DFT results

According to r²SCAN+U, Pb$_{2}$Ni(PO$_{4}$)$_{2}$ (#14) has a nearest neighbours (P–O) of 1.51 Å, a nearest neighbours (Ni–O) of 2.02 Å and a nearest neighbours (Pb–O) of 2.35 Å.